DFT results

At the r2SCAN+SOC level, LaN2(010) surface (space group No. 15) (6.1 Å thick layer) shows a calculated band gap of 0.00 eV.